[r²SCAN + SOC] C4H8ClNO2S in P21/c, No. 14: valence spin splitting = 0.00 meV, valence spin splitting coefficient α = 0.00 eV Å, conduction spin splitting = 0.00 meV, conduction spin splitting coefficient α = 0.00 eV Å
[r2SCAN meta-GGA] YAg2F6 in C2/m, No. 12: electron density of states mass = 15 m_e, effective density of conduction states at 300 K = 1.5e+21 per cm³, distance to the next conduction band of its spin = 3.03 eV, distance to the conduction bottom of the other spin = 3.00 eV, hole mass = 6.5 m_e, hole density of states mass = 5.7 m_e
[HSE06 hybrid DFT] Mg2InTi3S8 in R-3m, No. 166: theoretical band gap = 1.57 eV
[r2SCAN meta-GGA] LiMgInO3 in Imm2, No. 44: electron density of states mass = 0.34 m_e, effective density of conduction states at 300 K = 4.9e+18 per cm³, hole mass = 1.9 m_e, hole density of states mass = 5.0 m_e, effective density of valence states at 300 K = 2.8e+20 per cm³, distance to the next valence band = 0.12 eV
[r2SCAN meta-GGA] AgZn3 in Imm2: reflectance (450 nm) = 75 %, reflectance (550 nm) = 67 %, reflectance (633 nm) = 63 %, reflectance (650 nm) = 62 %
[r2SCAN meta-GGA] La2Ni3Ir in R-3m, No. 166: electrons per atom (filled shells, La 5d) = 2.5, band centre from the Fermi level (filled shells, La 5d) = -2.91 eV, electrons per atom (filled shells, La 4f) = 0.3, band centre from the Fermi level (filled shells, La 4f) = -2.03 eV, electrons per atom (filled shells, Ni 3d) = 8.8, band centre from the Fermi level (filled shells, Ni 3d) = -1.82 eV
[r2SCAN meta-GGA] GdHoCu2O4 in P-3m1: volume = 15.5 Å³ per atom
[HSE06 hybrid DFT] NiRhO4 in P2/m: theoretical gap of one spin = 1.77 eV
[r2SCAN meta-GGA] Ca2Ni3IrSb4 in P-4m2, No. 115: interband ε2 (3 eV) = 9.6, interband ε2 (5 eV) = 7.6
[r²SCAN+U] CaCoTeO6 in Cc, No. 9: nearest neighbours (Co–O) = 1.83 Å, nearest neighbours (Te–O) = 1.91 Å, nearest neighbours (Ca–O) = 2.36 Å
[r²SCAN+rVV10] LaTe (lanthanum monotelluride) in P63/mmc, No. 194: sizes of spin moments (with spin-orbit coupling, La) = 0.20 μB
[r2SCAN meta-GGA] AgCr2S4 in C2/m, No. 12 (remark: elastically unstable): elastic constant (C46) = -10.3 GPa
[r2SCAN meta-GGA] CrS2 (chromium disulfide) in Fd-3m, No. 227: unscreened plasma energy of free electrons = 2.30 eV, lowest plasmon = 21.43 eV, sunlight absorbed by an opaque piece = 61 %, daylight through a 10 nm film = 58 %, mean interband ε2 from 800 to 2500 nm = 17
[HSE06 hybrid DFT] CsAgV2Cl8 in P-3, No. 147: theoretical least direct gap = 3.26 eV
[r2SCAN meta-GGA] AgAu6Al2 in Amm2, No. 38: elastic constant (C11) = 146 GPa, elastic constant (C12) = 78.7 GPa, elastic constant (C13) = 88.8 GPa, elastic constant (C22) = 101 GPa, elastic constant (C23) = 85.5 GPa, elastic constant (C33) = 150 GPa
[r2SCAN meta-GGA] Sm4Ge3S12 in R3c, No. 161: distance to the next valence band = 0.00 eV
[r2SCAN meta-GGA] TiAuSi in Pnma: field gradient Vzz (Ti) = -1.43 ×10²¹ V/m², field gradient's asymmetry (Ti) = 0.31, quadrupole coupling size (Ti) = 8.52 MHz, highest NQR line (Ti) = 1.81 MHz, field gradient Vzz (Si) = 2.03 ×10²¹ V/m², field gradient's asymmetry (Si) = 0.22
[r2SCAN meta-GGA] RbOs2O6 in Fd-3m (remark: With all its spins parallel, the crystal lies 56 meV per spin above this order in r2SCAN, which is far less than in the model. So its spins don't follow the model, and none of these values can be relied on): mean spins with what they induce (Os) = 1.33 μB
[r²SCAN + SOC] C7H8S3 in P212121, No. 19: valence spin splitting = 1 meV, conduction spin splitting = 1 meV
[r2SCAN meta-GGA] Sr2Ag15Zn2 in R-3m, No. 166: colour CIELAB (L*) = 94, colour CIELAB (a*) = 0.00, colour CIELAB (b*) = 3, colour CIELAB (C*) = 3
[r2SCAN meta-GGA] Ti4Ta2Nb2Mo in P-1, No. 2 (remark: metallic, and in good metals electrons carry most of the heat): bulk over shear modulus = 3.19, longitudinal sound speed = 4.98 km/s, transverse sound speed = 2.34 km/s, mean sound speed = 2.64 km/s, Debye temperature = 303 K, minimum lattice thermal conductivity = 0.80 W/(m K)
[r²SCAN+rVV10] In2SeS in P3m1, No. 156: mean electron effective mass = 0.22 electron masses
[r2SCAN meta-GGA] YMg2Cu4 in I4/mmm, No. 139: volume = 16.3 Å³ per atom
[r²SCAN+U] YNiO3 in P63cm: states at the Fermi level per eV per atom of its element (Y 4d) = 0.002, states at the Fermi level per eV per atom of its element (Ni 3d) = 0.052, states at the Fermi level per eV per atom of its element (O 2p) = 0.050
[r2SCAN meta-GGA] Sr3Cu2Fe2O5S2 in I4/mmm, No. 139: bulk over shear modulus = 1.97, longitudinal sound speed = 5.76 km/s, transverse sound speed = 3.17 km/s, mean sound speed = 3.53 km/s, Debye temperature = 432 K, minimum lattice thermal conductivity = 1.1 W/(m K)
[r2SCAN meta-GGA] Ti4GaAs in P4/mcc, No. 124: nearest neighbours (As–As) = 2.55 Å, nearest neighbours (Ga–Ga) = 2.55 Å, nearest neighbours (Ti–Ti) = 2.64 Å
[r2SCAN meta-GGA] Ti2VTe4 in Cm: energy above hull = 28 meV/atom, cohesive energy = 4.08 eV/atom, density = 6.19 g/cm³, formation energy with spin-orbit coupling = -0.773 eV/atom
[r2SCAN meta-GGA] Pr2(C2O4)(HPO3)2·4H2O in P-1, No. 2: elastic constant (C24) = 6.7 GPa, elastic constant (C25) = 4.2 GPa, elastic constant (C26) = -12.4 GPa, elastic constant (C34) = 4.7 GPa, elastic constant (C35) = 11.7 GPa, elastic constant (C36) = -3.4 GPa
[r2SCAN meta-GGA] Ba3Pt2Ga4 in C2/m, No. 12: reflectance (450 nm) = 43 %, reflectance (550 nm) = 49 %, reflectance (633 nm) = 53 %, reflectance (650 nm) = 54 %
[r2SCAN meta-GGA] LiLaGeO4 in Pbcn, No. 60: electrons per atom (filled shells, Ge 4p) = 1.0, band centre from the valence band top (filled shells, Ge 4p) = -3.45 eV, electrons per atom (filled shells, O 2p) = 5.0, band centre from the valence band top (filled shells, O 2p) = -1.75 eV
[r²SCAN+rVV10] InICl2 in P-1: hole mass (at 15° from the normal to the ab plane) = 1.1 m_e, hole mass (at 11° from b) = 4.0 m_e, hole mass (at 21° from a) = 5.5 m_e
[r2SCAN meta-GGA] Sc4C2SbS in P-6m2, No. 187: states at the Fermi level = 0.16 per eV per atom